DFT results

Crystal	Theory	Remark	Result
P63/mmc Nb2AlC(0001) on P21/m HfTe3(001)	r2SCAN+rVV10	-	work of separation 2.20 J/m²; shortest distance across 2.78 Å; contact potential 0.0832 eV
Fe3V/HfO2 interface	DFT-r2SCAN	a learned potential made the glass	work function of the parted electrode 4.01 eV; unrelaxed work of separation 2.52 J/m²
Fm-3m Ag (110)/Fd-3m MgAl2O4 (110) interface	r2SCAN+rVV10 with HSE06 band edges	this method failed a lab check: a barrier's change between two metals on one substrate	electron barrier 3.14 eV; hole barrier 4.13 eV
Cmcm TiSi2 (010)/Ia-3d Gd3Ga5O12 (110) interface	r2SCAN+rVV10 with HSE06 band edges	this method failed a lab check: a barrier's change between two metals on one substrate; 4f levels left out	electron barrier 0.906 eV; hole barrier 4.29 eV